Simulation summary

When bismuth substituting for sulfur in 1T-HfS$_2$ (space group P$\bar{3}$m1, No. 164) is calculated with r2SCAN+rVV10, the distance from the Bi atom to its nearest neighbour, S (charge +5) is 2.61 Å, the displacement of the Bi atom from the lattice site (charge +5) is 2.40 Å, the distance from the Bi atom to its nearest neighbour, S (charge +4) is 2.68 Å, the displacement of the Bi atom from the lattice site (charge +4) is 2.13 Å, the distance from the Bi atom to its nearest neighbour, S (charge +3) is 2.74 Å and the displacement of the Bi atom from the lattice site (charge +3) is 1.83 Å.